Calculated properties

gaseous Co(acac)(C4H6), name: (acetylacetonato)(butadiene)cobalt by binary-encounter-Bethe (BEB) theory on Hartree-Fock orbitals with an ωB97M-V threshold (remark: not checked against measurements; spin-contaminated) -> 8 eV total electron ionisation (EI) cross-section 0.164 Å², 10 eV total electron ionisation (EI) cross-section 0.845 Å², 12 eV total electron ionisation (EI) cross-section 1.76 Å², 15 eV total electron ionisation (EI) cross-section 3.59 Å², 20 eV total electron ionisation (EI) cross-section 8.25 Å², 30 eV total electron ionisation (EI) cross-section 16.0 Å²